Simulation summary

Within the Bethe-Salpeter equation (on r2SCAN's bands), Ge3 Na7 Se7 (space group #2) is found to have a binding energy of the lowest singlet exciton by the Bethe-Salpeter equation of 0.260 eV, a height of the first bright exciton above the lowest singlet of 0.000 meV and a separation of the lowest singlet from the first that isn't dark of 0.000 meV. Within the Bethe-Salpeter equation (on r2SCAN's bands), As1 Li1 O5 Ti1 (space group #15) is found to have a binding energy of the lowest singlet exciton by the Bethe-Salpeter equation of 1.005 eV, a height of the first bright exciton above the lowest singlet of 0.000 meV, a separation of the lowest singlet from the first that isn't dark of 0.000 meV, a total oscillator strength of the first bright exciton of 2.05 per nm³, a best-polarised oscillator strength of the first bright exciton of 6.2 per nm³ and a height of the lowest singlet exciton above the lowest triplet of 74.8 meV. Within the Bethe-Salpeter equation (on r2SCAN's bands), F6 In1 Ta1 (space group #148) is found to have a binding energy of the lowest singlet exciton by the Bethe-Salpeter equation of 1.121 eV, a height of the first bright exciton above the lowest singlet of 0.000 meV, a separation of the lowest singlet from the first that isn't dark of 0.000 meV, a total oscillator strength of the first bright exciton of 0.25 per nm³, a best-polarised oscillator strength of the first bright exciton of 0.4 per nm³ and a height of the lowest singlet exciton above the lowest triplet of 987.5 meV. N5 Na1 (space group #15) (gap: G0W0) was studied in the Bethe-Salpeter equation (on r2SCAN's bands), where its binding energy of the lowest singlet exciton by the Bethe-Salpeter equation equals 3.976 eV, its height of the first bright exciton above the lowest singlet equals 995 meV, its separation of the lowest singlet from the first that isn't dark equals 0.000 meV, its total oscillator strength of the first bright exciton equals 0.64 per nm³, its best-polarised oscillator strength of the first bright exciton equals 1.9 per nm³ and its height of the lowest singlet exciton above the lowest triplet equals 872.7 meV. Ge2 O7 Y2 (space group #12) (gap: G0W0) was studied in the Bethe-Salpeter equation (on r2SCAN's bands), where its binding energy of the lowest singlet exciton by the Bethe-Salpeter equation equals 0.618 eV, its height of the first bright exciton above the lowest singlet equals 0.000 meV, its separation of the lowest singlet from the first that isn't dark equals 0.000 meV, its total oscillator strength of the first bright exciton equals 0.73 per nm³ and its best-polarised oscillator strength of the first bright exciton equals 2.2 per nm³. Within the Bethe-Salpeter equation (on r2SCAN's bands), CsScO(CO3) (space group P-62m) is found to have a binding energy of the lowest singlet exciton by the Bethe-Salpeter equation of 1.174 eV, a height of the first bright exciton above the lowest singlet of 0.000 meV, a separation of the lowest singlet from the first that isn't dark of 0.000 meV, a total oscillator strength of the first bright exciton of 0.14 per nm³, a best-polarised oscillator strength of the first bright exciton of 0.2 per nm³ and a height of the lowest singlet exciton above the lowest triplet of 145.1 meV. Au1 K1 S1 (space group #139) was studied in the Bethe-Salpeter equation (on r2SCAN's bands), where its binding energy of the lowest singlet exciton by the Bethe-Salpeter equation equals 0.919 eV, its height of the lowest singlet exciton above the lowest triplet equals 39.8 meV, its separation of the lowest singlet from the first that isn't dark equals 622 meV and its height of the first bright exciton above the lowest singlet equals 622 meV. F6 Ge1 O18 S8 Te2 (space group #2) was studied in the Bethe-Salpeter equation (on r2SCAN's bands), where its binding energy of the lowest singlet exciton by the Bethe-Salpeter equation equals 1.482 eV, its height of the first bright exciton above the lowest singlet equals 0.000 meV, its separation of the lowest singlet from the first that isn't dark equals 0.000 meV, its total oscillator strength of the first bright exciton equals 0.29 per nm³, its best-polarised oscillator strength of the first bright exciton equals 0.9 per nm³ and its height of the lowest singlet exciton above the lowest triplet equals 1645.6 meV. Within the Bethe-Salpeter equation (on r2SCAN's bands), Rb12Th6Se19 (space group P-1) is found to have a binding energy of the lowest singlet exciton by the Bethe-Salpeter equation of 0.844 eV, a height of the first bright exciton above the lowest singlet of 812 meV, a separation of the lowest singlet from the first that isn't dark of 548 meV, a total oscillator strength of the first bright exciton of 0.09 per nm³, a best-polarised oscillator strength of the first bright exciton of 0.3 per nm³ and a height of the lowest singlet exciton above the lowest triplet of 396.5 meV. Ac1 Na1 S2 (space group #141) was studied in the Bethe-Salpeter equation (on r2SCAN's bands), where its binding energy of the lowest singlet exciton by the Bethe-Salpeter equation equals 0.388 eV, its height of the first bright exciton above the lowest singlet equals 0.000 meV, its separation of the lowest singlet from the first that isn't dark equals 0.000 meV, its total oscillator strength of the first bright exciton equals 0.22 per nm³ and its best-polarised oscillator strength of the first bright exciton equals 0.7 per nm³. Within the Bethe-Salpeter equation (on r2SCAN's bands), Sr4AlNbO8 (space group P21/c) is found to have a binding energy of the lowest singlet exciton by the Bethe-Salpeter equation of 0.853 eV, a height of the lowest singlet exciton above the lowest triplet of 354.7 meV, a best-polarised oscillator strength of the first bright exciton of 0.3 per nm³, a total oscillator strength of the first bright exciton of 0.11 per nm³, a separation of the lowest singlet from the first that isn't dark of 0.000 meV and a height of the first bright exciton above the lowest singlet of 253 meV. SbOSe (space group C2/m) was studied in the Bethe-Salpeter equation (on r2SCAN's bands), where its binding energy of the lowest singlet exciton by the Bethe-Salpeter equation equals 0.241 eV, its separation of the lowest singlet from the first that isn't dark equals 0.000 meV and its height of the lowest singlet exciton above the lowest triplet equals 264.5 meV. Within the Bethe-Salpeter equation (on r2SCAN's bands), Ca3 Cl12 Ge2 (space group #12) (gap: G0W0) is found to have a binding energy of the lowest singlet exciton by the Bethe-Salpeter equation of 1.830 eV, a height of the first bright exciton above the lowest singlet of 0.000 meV, a separation of the lowest singlet from the first that isn't dark of 0.000 meV, a total oscillator strength of the first bright exciton of 0.78 per nm³, a best-polarised oscillator strength of the first bright exciton of 2.3 per nm³ and a height of the lowest singlet exciton above the lowest triplet of 816.9 meV. Within the Bethe-Salpeter equation (on r2SCAN's bands), Cu3 K1 P2 Rb2 (space group #166) is found to have a binding energy of the lowest singlet exciton by the Bethe-Salpeter equation of 0.168 eV, a separation of the lowest singlet from the first that isn't dark of 93 meV and a height of the lowest singlet exciton above the lowest triplet of 22.2 meV. Within the Bethe-Salpeter equation (on r2SCAN's bands), C16H20B2N2 (space group P-1) is found to have a binding energy of the lowest singlet exciton by the Bethe-Salpeter equation of 0.815 eV, a height of the first bright exciton above the lowest singlet of 0.000 meV, a separation of the lowest singlet from the first that isn't dark of 0.000 meV, a total oscillator strength of the first bright exciton of 2.66 per nm³, a best-polarised oscillator strength of the first bright exciton of 8.0 per nm³ and a height of the lowest singlet exciton above the lowest triplet of 1368.4 meV. Ca1 O2 (space group #15) (gap: G0W0) was studied in the Bethe-Salpeter equation (on r2SCAN's bands), where its binding energy of the lowest singlet exciton by the Bethe-Salpeter equation equals 2.540 eV, its height of the first bright exciton above the lowest singlet equals 1618 meV, its separation of the lowest singlet from the first that isn't dark equals 0.000 meV, its total oscillator strength of the first bright exciton equals 1.29 per nm³, its best-polarised oscillator strength of the first bright exciton equals 3.9 per nm³ and its height of the lowest singlet exciton above the lowest triplet equals 1146.5 meV.